crystal  symmetry  theory  theoretical least direct gap [eV]  theoretical band gap with spin-orbit coupling [eV]
InCdAsTe  R3m  hybrid DFT (HSE06)  0.38  0.13